DFT results

4H-SiC, Cl_{C}-B_{C} associate, 4H host, C1-symmetric defect of net charge -2
functional: PBEsol at r2SCAN's lattice
average distance between the defect B atom and 4 neighboring Si atoms: 1.898 angstrom